Calculations on Sm₁₂Ni₂₇Sb₂₀ in P6̄, hexagonal with r2SCAN+rVV10 (remark: 4f moments left out) yield a net magnetization of 0.00 Bohr magnetons per atom.
Calculations on Ag4HgP12 in P21/c with r2SCAN yield a net magnetization of 0.00 Bohr magnetons per atom.
With r2SCAN, we obtain for BiScO₄ in Cmmm, orthorhombic a net magnetization of 0.00 Bohr magnetons per atom.
Calculations on Mg₂Nb₂Ag₅In in P4mm, tetragonal with PBEsol yield a net magnetization of 0.00 Bohr magnetons per atom.
With PBE0, we obtain for Ca₃Si₂O₄(CN₂)₃ in P3̄1m, trigonal a net magnetization of 0.00 Bohr magnetons per atom.
With r2SCAN, we obtain for NaYAg₃Sc₃S₈ in R3̄m, rhombohedral a net magnetization of 0.00 Bohr magnetons per atom.
Calculations on AcBiO₄ in I4₁/amd, tetragonal with r2SCAN yield a net magnetization of 0.00 Bohr magnetons per atom.
With r2SCAN, we obtain for CrFeB₄ in Pmmn, orthorhombic a net magnetization of 0.00 Bohr magnetons per atom.
Calculations on SrTi₂O₅ in Pmmn, orthorhombic with r2SCAN yield a net magnetization of 0.00 Bohr magnetons per atom.
With PBEsol, we obtain for DyCu₄Ag in F4̄3m, cubic (remark: 4f moments left out) a net magnetization of 0.00 Bohr magnetons per atom. In the lab, DyCu4Ag (F-43m) shows a saturation moment per atom of 1.47 μB (AuBe5 type, polycrystal, 4.2 K, extrapolated to infinite field, Faraday magnetization).
With r2SCAN+U, we obtain for Mn₂HF₃ in Cmcm, orthorhombic a net magnetization of 0.00 Bohr magnetons per atom.
With r2SCAN+rVV10, we obtain for Mg₄Ni₄GeSb₃ in P4̄3m, cubic a net magnetization of 0.00 Bohr magnetons per atom.
With r2SCAN+rVV10, we obtain for Ge₂Te in Cmcm, orthorhombic a net magnetization of 0.00 Bohr magnetons per atom.
With r2SCAN, we obtain for Bi(IO₃)(SO₄) in P2₁/c, monoclinic a net magnetization of 0.00 Bohr magnetons per atom.
With r2SCAN, we obtain for RbMn₈As₄Te₂ in I4/mmm, tetragonal a net magnetization of 0.00 Bohr magnetons per atom.
Calculations on La₃CuAs₂Te₂ in Fdd2, orthorhombic with r2SCAN yield a net magnetization of 0.00 Bohr magnetons per atom.
Calculations on Ca₂HfO₄ in Pbam, orthorhombic with r2SCAN yield a net magnetization of 0.00 Bohr magnetons per atom.
Calculations on As2O2S in P21/c with r2SCAN+rVV10 yield a net magnetization of 0.00 Bohr magnetons per atom.
Calculations on Ni₄MnO₅ in I4/m, tetragonal with r2SCAN+U yield a net magnetization of 0.00 Bohr magnetons per atom.
With r2SCAN, we obtain for CoTiTe in F4̄3m, cubic (remark: the magnetic order is undecided) a net magnetization of 0.20 Bohr magnetons per atom.
Calculations on K₄Cu₃O₂(BO₃) in Pnma, orthorhombic with r2SCAN+U yield a net magnetization of 0.00 Bohr magnetons per atom.
Calculations on CsBeB₃O₆ in Pna2₁, orthorhombic with r2SCAN yield a net magnetization of 0.00 Bohr magnetons per atom.
Calculations on BaAgAlAs₂ in Cccm, orthorhombic with HSE06 yield a net magnetization of 0.00 Bohr magnetons per atom.
With r2SCAN, we obtain for Cu2AuGa8 in P4/mmm a net magnetization of 0.00 Bohr magnetons per atom.